Calculated properties

formula  system  theory  remark  net Ru atom uptake per ALD cycle at 100 °C [atoms/nm²]
ABC-type thermal ALD process Ru(EtBz)(CHD) → CH3CH2I → H2 for Ru on Ru(0001)  doses: 10 Pa for 2 s then 100 Pa for 10 s then 100 Pa for 10 s, with 5 s purges, PhEt: ethylbenzene, chd: 1,3-cyclohexadiene  a mean-field microkinetic model on RPBE//rev-vdW-DF2 (worse than guessing on published processes)  this model missed its lab check; the model has no sink for the precursor's carbon, so any that stays limits growth; no growth of Ru; that may be false, as this functional puts deposition too far uphill  0.00